First-principles data

Pd2Ni2PtSi3 [Pm, No. 6] by DFT (PBE) -> E_f -0.41 eV atom⁻¹
ordered PbZr0.5Ti0.5O3 [Amm2, No. 38] by DFT (PBE) -> average volume per atom 14.4 Å³ per atom
CdSe (cadmium selenide) [Fm-3m, No. 225] by DFT (PBEsol) (remark: doubtful) -> N(E) within ~0.2 eV of E_F 0.200 states/eV per atom
ordered W0.25Mo0.75 [P2/m, No. 10], uniaxial [001] strain of -2.4% by r2SCAN meta-GGA -> maximum distance from W to its first-shell neighbors 2.759 Å, average transverse strain 0.732 %
ordered In0.25Al0.75N [Cm, No. 8] by PET-MAD-S 1.6 (machine-learned potential) -> E_f -1.19 eV atom⁻¹
SrSnSe2 [R-3m, No. 166] by DFT (PBE) -> E_f -1.21 eV atom⁻¹
thortveitite-type cadmium pyroarsenate, uniaxial [001] strain of -3.6% by rVV10 -> calculated energy gap 1.60 eV
petříčekite (copper diselenide) by DFT (PBEsol) -> calculated energy gap 0.00 eV; vs observed: CuSe2 (phase not stated): band gap = 0 eV (a metal, no gap)
Mn2PtGa [Pmmm, No. 47], uniaxial [010] strain of +1% by DFT (PBEsol) -> calculated energy gap 0.00 eV
AlB4N5 [R3m, No. 160], (10-10) plane strained biaxially by -2% by DFT (PBEsol) -> average volume per atom 6.5 Å³ per atom
YSc2AlN4 [I-4m2, No. 119] by DFT (PBEsol) -> total-energy difference E − E(ordered I4/mmm) 35.40 meV atom⁻¹
fcc indium by DFT (PBEsol) -> N(E) within ~0.2 eV of E_F 0.427 states/eV per atom, ⟨v_F⟩ 15.01 10⁵ m/s
Pt3NiGeSi3 [Pm, No. 6], uniaxial [100] strain of -1% by MACE-MPA-0 (machine-learned potential) -> average volume per atom 14.8 Å³ per atom
ordered AlAs0.5Sb0.5 [P3m1, No. 156] by PBEsol+D3 (remark: without LO-TO splitting) -> ω_max(Γ) 363 1/cm
Sn3S4Se2 [Cm] by r2SCAN+D3(BJ) -> average volume per atom 24.1 Å³ per atom
Cu2NiSb [Fm-3m, No. 225] by optB88-vdW -> average volume per atom 14.5 Å³ per atom